DFT results

* ScTaO<sub>4</sub> (P-4m2): r²SCAN (remark: without LO-TO splitting) top optical phonon 690 cm⁻¹